Calculated properties

Si-I, S–Sb complex (S$_{\mathrm{Si}}$–Sb$_{\mathrm{Si}}$), charge +1, atom: Sb with 3 Si at 2.55 Å and 1 S at 3.23 Å, part of the defect by r²SCAN ΔSCF (remark: such values missed their lab check, which had only other elements; one k-point can split like atoms by about 0.3 eV) => Sb 3d core-level shift with respect to Sb_Si in the +1 charge state -0.96 eV, initial-state contribution to the Sb 3d core-level shift relative to substitutional Sb on the Si site in charge state +1 -0.98 eV, core-hole screening contribution to the Sb 3d binding-energy shift with respect to substitutional Sb_Si with charge +1 0.02 eV
bare Ru(0001), reaction HfCp(NMe2)3 → C11H22HfN3* + H* (by C-H scission; HfCp(NMe2)3 = (cyclopentadienyl)tris(dimethylamido)hafnium) at a full inhibitor layer of bis(dimethylamino)dimethylsilane (bound by SiMe2(NMe2)2 → SiC6H17N2* + ½ H2; 1.9 per nm²), less one molecule per cell,, 1.57 nm² cell by r²SCAN+rVV10 (remark: not checked against measurements) => TS energy relative to separated reactants -1.23 eV, activation barrier relative to the adsorbed state 0.56 eV, ΔE$_{TS}$, inhibited minus uninhibited surface, each at its best site 1.82 eV, reaction energy before product desorption, relative to the separated reactants -2.14 eV
gas-phase reaction MoO2(iPr-amd)2 + H2 → MoO2H(iPr-amd) + HiPr-amd, iPr-amd: N,N'-diisopropylacetamidinato by transition-state theory on ωB97M-V//PBE0-D3(BJ) (remark: not checked against measurements) => log10 k$_{eff}$ (s⁻¹) per molecule at 100 Pa co-reactant pressure and 200 °C -13.1, log10 k$_{eff}$ (s⁻¹) per molecule at 100 Pa co-reactant pressure and 300 °C -10.2, log10 k$_{eff}$ (s⁻¹) per molecule at 100 Pa co-reactant pressure and 400 °C -8.2
methylated a-SiO$_{2}$ representing SiOCH, with surface densities of 2.8 nm⁻² for Si-CH$_{3}$ and 1.4 nm⁻² for OH, reaction [C2H3O2]* + Ru(dmpd)2 → dmpd* + [C2H3O2]Ru(dmpd) (Ru(dmpd)2 = bis(2,4-dimethylpentadienyl)ruthenium) at a full inhibitor layer of acetic acid (bound by AcOH + OH* → C2H3O2* + H2O; 0.7 per nm²), cell footprint 1.45 nm² by HSE06-D3(BJ)//r²SCAN+rVV10 (remark: not checked against measurements; one patch of a glass that a learned potential made; the slab may have a lower form) => reaction energy from the separated reactants to the separated products 1.50 eV
low-density non-crystalline InGaZnO$_{4}$ (mass density 5.53 g/cm³), In atom (bonded to 5 O and 1 H; to 5 O without the defect; 2.11 Å from the defect) at an O vacancy holding two H (charge 0; as two H on metals; the missing O was bonded to 3 In and 1 Ga; nearest metals Ga at 1.9 Å, In at 2.3 Å, In at 2.4 Å, In at 2.8 Å and In at 3.6 Å) by HSE06 on r²SCAN geometries (remark: such values missed their lab check, which had only other elements; a learned potential made the glass; includes a lasting rearrangement of the glass) => ¹¹⁵In quadrupolar coupling constant C_Q 286 MHz
gas-phase DI channel e⁻ + AsCl$_{2}$ → 2e⁻ + AsCl⁺ + Cl by PBE0-D3(BJ)//ωB97X-D3(BJ) (remark: not checked against measurements) => thermochemical onset at 0 K 12.20 eV
ordered Hf$_{0.5}$Zr$_{0.5}$O$_{2}$ in Pc, #7, Al–vacancy complex (Al$_{\mathrm{Zr}}$–Vac$_{\mathrm{O}}$), polar orthorhombic phase, Hf and Zr in alternate (001) planes, charge -1, on the O site with 2 Hf at 2.12 to 2.24 Å and 2 Zr at 2.15 to 2.26 Å, atom: Al with 6 O at 1.90 to 2.13 Å, part of the defect by r²SCAN ΔSCF (remark: such values missed their lab check, which had only other elements) => Al 2p core-level shift with respect to Al_Hf in the -1 charge state -0.25 eV, initial-state contribution to the Al 2p core-level shift relative to substitutional Al on the Hf site in charge state -1 -0.27 eV, core-hole screening contribution to the Al 2p binding-energy shift with respect to substitutional Al_Hf with charge -1 0.02 eV
amorphous Si$_{3}$N$_{4}$ with surface concentrations [F] = 4.3 nm⁻² and [NH] = 4.3 nm⁻², etch step (*N)2SiF2 + HCl(g) → (*N)SiClF2 + *NH (HCl breaking the Si-N back bond; once the site has reacted with 1 HF), 1.16 nm² slab cell, reaction at the Si with starting bonds of 1.58 and 1.58 Å to F and 1.72 and 1.74 Å to N, of which the 1.72 Å one is cleaved by transition-state theory on HSE06-D3(BJ)//r²SCAN+rVV10 (remark: r2SCAN+rVV10 missed its lab check on barriers; its edge-sharing tetrahedra may be unusually reactive; one patch of a glass that a learned potential made; one site of one small amorphous model; the surface is metastable, as it has a lower form) => log10(r/s⁻¹) for barrier crossing per vacant site from the gas at 1 Torr and 25 °C -11.6, log10(r/s⁻¹) for barrier crossing per vacant site from the gas at 1 Torr and 250 °C -5.7, log10(r/s⁻¹) for barrier crossing per vacant site from the gas at 1 Torr and 600 °C -2.4, base-10 logarithm of the first-order rate constant in s⁻¹ for reaction of the adsorbed reactant at 25 °C -7.2, base-10 logarithm of the first-order rate constant in s⁻¹ for reaction of the adsorbed reactant at 250 °C 1.0, base-10 logarithm of the first-order rate constant in s⁻¹ for reaction of the adsorbed reactant at 600 °C 5.2
GaN (P63mc) with Cd on 6.25% of the Ga sites (2.7×10²¹ cm⁻³), periodic array of neutral dopants, at the undoped r2SCAN lattice, no spin-orbit coupling by LAK on r²SCAN geometries (remark: not checked against measurements; its carriers are neither clearly free nor bound) => CBM energy of the doped crystal relative to the pristine CBM, after alignment at the host cores 0.015 eV, unfolded weight at the conduction band edge E$_{c}$ 99 %, Cd contribution to the conduction band minimum 3.3 %, difference in conduction band edge energy between spin channels (minority minus majority) 0.048 eV
amorphous Ga$_{2}$O$_{3}$ (a-Ga$_{2}$O$_{3}$), Ga atom (neighbours O at 1.86, 1.87, 1.95 and 2.17 Å; H at 1.57 Å; nearest metal Ga at 2.85 Å; 1.58 Å from the defect) at interstitial H (charge -1; as H on metal; nearest metals Ga at 1.6 Å, Ga at 2.8 Å, Ga at 2.9 Å, Ga at 3.0 Å and Ga at 3.2 Å) by r²SCAN ΔSCF (remark: not checked against measurements; a learned potential made the glass; usually not the lowest form at this charge; without the cell's charged background, about 0.2 eV higher per unit of positive charge) => Ga 2p binding energy relative to the average for gallium in the defect-free film -0.60 eV
sinoite (Si$_{2}$N$_{2}$O), vacancy–H complex (Vac$_{\mathrm{O}}$–H$_{\mathrm{i}}$), charge -1, atom: O with 2 Si at 1.62 to 1.64 Å, 3.4 Å from the defect by DFT (r2SCAN) => net Bader charge on O in the ground state -1.65 e, change in O Bader charge relative to the perfect crystal -0.01 e
Ta(NtBu)(NMe2)3 adsorbed on hydroxylated α-Al2O3(0001), with 15.3 bridging OH per nm², not dissociated, surface concentration 0.73E14 cm-2 by ωB97M-V//r²SCAN+rVV10 (remark: not checked against measurements) => E$_{ad}$ (negative values indicate attraction to the surface) -1.23 eV
electrode reaction [CoF$_{2}$(H$_{2}$O)$_{4}$]⁺ + e⁻ = [CoF$_{2}$(H$_{2}$O)$_{4}$] in aqueous solution by LC-ωPBE-D3(BJ)/SMD//B3LYP-D4 with no outer waters and a literature proton hydration energy (remark: the same calculation in ωB97M-V/SMD missed its lab check; the method's mean absolute error on like measurements is 0.44 V) => E° vs SHE 1.73 V
a-HfO$_{2}$ with an OH site density of 6.7 sites/nm², reaction O-H* + Hf(NMe2)4 → O-Hf(NMe2)3* + HNMe2 (Hf(NMe2)4 = tetrakis(dimethylamido)hafnium) at a full inhibitor layer of trichloro(propyl)silane (bound by Si(nPr)Cl3 + H* → SiC3H7Cl2* + HCl; 2.5 per nm²), surface cell area 1.19 nm², p = 10 Pa by transition-state theory on optB88-vdW//r²SCAN+rVV10 (remark: not checked against measurements; a higher saddle may lie on the way; a surface atom is drawn up, over an unknown barrier; an unconfirmed saddle; one patch of a glass that a learned potential made; other bonds change too; with estimated vibrations) => log10 of the backward rate constant (s⁻¹) at 250 °C -0.1
clean Cu(100) single-crystal surface, ordered monolayer of the carboxylic acid C11H5F17O2 (R-COOH → RCOO* + ½ H2, R = 1H,1H,2H,2H-perfluorodecyl), grafting density 3.16 molecules/nm², 1 per simulation cell by BEEF-vdW on rev-vdW-DF2 geometries (remark: this kind of calculation missed its lab check; such changes were mostly too negative) => ΔΦ 0.77 eV
uncovered (111) face of iridium, Cl atom (bonded to 3 Ir of the surface) of reacted WOCl4 (split into Cl3OW (on Ir) and Cl (on Ir)), adsorbed at a surface density of 0.98 × 10¹⁴ per cm² by r²SCAN on r²SCAN+rVV10 geometries (remark: other products may be lower) => Cl Bader charge (ground state) -0.35 e, Cl Bader charge (core-hole state, incl. hole charge) 0.02 e, increase in the adsorbate's Bader electron population with the core hole (an overestimate of the charge transfer) 0.68
gaseous Zr(OiPr)2, name: diisopropoxozirconium by ωB97M-V//ωB97X-D3(BJ) => Zr-centred 5s character of the orbital holding the additional electron in the structurally relaxed anion 67 %, Zr-centred 4d character of the orbital holding the additional electron in the structurally relaxed anion 25 %, fraction of the relaxed anion's excess-electron orbital outside the occupied free-atom shells 6 %, rms radius of the added electron's orbital at the anion equilibrium geometry 2.6 angstrom
gaseous InF2I by r²SCAN+rVV10 => dimerization energy per dimer, negative if bound -2.15 eV
clean (110) facet of W, reaction [C6H13S]* + Hf(NMe2)4 → NMe2* + [C6H13S]Hf(NMe2)3 (Hf(NMe2)4 = tetrakis(dimethylamido)hafnium) at a full inhibitor layer of hexanethiol (bound by HexSH → C6H13S* + ½ H2; 6.1 per nm²), surface cell area 1.48 nm², p = 10 Pa by transition-state theory on optB88-vdW//r²SCAN+rVV10 (remark: not checked against measurements; from a constrained structure, not a true saddle; with estimated vibrations) => log10 of the forward rate constant from the adsorbed state (s⁻¹) at 250 °C -104.8
CCCCC(ads) on NbSi$_{2}$(10$\bar{1}$2) with Si termination by rev-vdW-DF2 (remark: this method missed its lab check) => reaction energy of formation from gaseous CH$_{4}$ and gaseous H$_{2}$ 7.75 eV
adsorbed Ta(CH$_{3}$CH(CH$_{2}$)CH$_{3}$)(CH$_{3}$)$_{3}$Cl on the aluminum-terminated (110) surface of Al$_{3}$Ta by optB88-vdW//rev-vdW-DF2 (remark: the same calculation in rev-vdW-DF2 missed its lab check; some starts fell apart, so it may be short-lived) => energy of formation from Ta(s), CH$_{4}$(g), HCl(g) and H$_{2}$(g) 3.10 eV
perfect crystal of CsCl-type IrAl, pulled normal to (111) at 0 K with the lateral lattice held and no shear, in its smallest cell, which allows no slip by DFT (r2SCAN) (remark: not checked against measurements) => ideal tensile strength σ$_{max}$ (peak normal stress) 36.6 GPa
reaction of H$_{2}$O$_{2}$ with GeF(OH)$_{3}$ in water to give HF and Ge(OH)$_{3}$(OOH), undissociated solutes at 1 mol L⁻¹ in pure water, no explicit solvent molecules by DLPNO-CCSD(T)/CBS//B3LYP-D4 plus ωB97M-V/SMD solvation (remark: checked against only a few measurements; the continuum hydrates HF too weakly) => change in Gibbs energy on reaction at 25 °C 38.1 kJ mol⁻¹
wurtzite-type AlN containing Hf at 6.25% of cation sites and charge-balancing cation vacancies at 2.08% of cation sites, (0001) film, -3% epitaxial strain, one Al$_{44}$Hf$_{3}$N$_{48}$ SQS supercell by r²SCAN+rVV10 (remark: the same calculation in HSE06 missed its lab check) => calculated E$_{g}$ (counting any defect levels) 3.1 eV
Si-Br cleavage reaction between the OH⁻ anion and halogen-etched silicon in aqueous media (cluster model: SiH(SiH$_{3}$)$_{2}$-Br), 3 extra explicit H2O, [etchant] = 1 M, direct route, no adduct by B3LYP-D4/C-PCM (remark: this method missed its lab check; rough, as its top isn't a saddle) => ΔG at 25 °C from the lower to the upper of the two points defining the ωB97M-V barrier 40.4 kJ mol⁻¹
substitutional Ga at the Mo site 1.7 Å below the Si-terminated (10$\bar{1}$1) surface of hexagonal MoSi$_{2}$, Ga displaced from the lattice site after relaxation by RPBE on rescaled rev-vdW-DF2 geometries (remark: the same calculation in rev-vdW-DF2 missed its lab check on pure metals) => reaction energy of Ga-for-Mo substitution by GaH$_{3}$ gas, with 3/2 H$_{2}$(g) and solid Mo as by-products 0.46 eV, impurity segregation energy, E(this site) − E(same site type 4.6 Å deep) -2.22 eV
the reaction CH3OH* + F* → CH3O* + HF* on Mo(111) by harmonic transition-state theory on rev-vdW-DF2 (remark: this method missed its lab check on barriers; a lower minimum lies just before the saddle) => 200 °C forward rate constant per site at unit coverages, log10(k/s⁻¹) 8.7, 300 °C forward rate constant per site at unit coverages, log10(k/s⁻¹) 9.4, 400 °C forward rate constant per site at unit coverages, log10(k/s⁻¹) 9.8
gaseous BBrI, name: bromoiodoboron by B2GP-PLYP-D3(BJ)//ωB97X-D3(BJ) (remark: not checked against measurements) => first vertical ionization energy 8.03 eV, vertical EA 0.84 eV, adiabatic electron affinity 1.64 eV, E(neutral) − E(anion) at the anion's equilibrium geometry 2.49 eV
amorphous In-Zn mixed oxide with a molar In-to-Zn ratio of 1:3, O atom (bonded to 1 In and 3 Zn; 3.99 Å from the defect) at an O vacancy holding one H (charge -1; as H on metal; the missing O was bonded to 3 In and 1 Zn; nearest metals In at 1.7 Å, Zn at 2.0 Å, Zn at 2.2 Å, Zn at 2.7 Å and Zn at 3.0 Å) by DFT (r2SCAN) (remark: such values missed their lab check; a learned potential made the glass; it may ionize in a larger cell; metals trap two of the electrons, and in HSE06 such forms are almost never as stable as charge +1; the sign means little, as η is near 1) => electric quadrupole coupling constant C_Q of the O-17 nucleus -1.26 MHz, EFG asymmetry parameter η 0.98
wurtzite AlN with In on 33.3% of the cation sites, (0001) film at 0% biaxial strain, one quasi-random Al32In16N48 cell by DFT (LDA) (remark: the same calculation in r2SCAN+rVV10 missed its lab check) => ion-clamped dielectric constant perpendicular to c 5.33, high-frequency dielectric constant parallel to the c axis 5.58
Br adatom on Si-terminated Mo$_{5}$Si$_{3}$(110) by rev-vdW-DF2 => ΔE$_{ZPE}$,ads 0.02 eV, net QTAIM charge on the adsorbate -0.46 e, work function shift on adsorption at 1 adsorbate per 1.01 nm² 0.01 eV, highest harmonic vibrational frequency of the adsorbate 170 cm^-1
isolated system of one neutral oxygen atom and one neutral cesium atom, lowest-lying state found, central collision (b = 0), energy in the centre-of-mass frame by scalar-relativistic MP2 (remark: not checked against measurements) => minimum approach distance at an energy of 1000 eV 0.4772 angstrom, minimum approach distance at an energy of 3000 eV 0.3109 angstrom